First-principles data

With HSE, we obtain for a regular Si-Si bond site near the interface in model 3 of the SiO2/Si(001) stack (1.6 Å deep in the Si from interface 1, site with 1 O and 3 Si bonds) (remark: one site in one model) a shortest distance across the site, Si-Si (charge state +1) of 2.70 Å.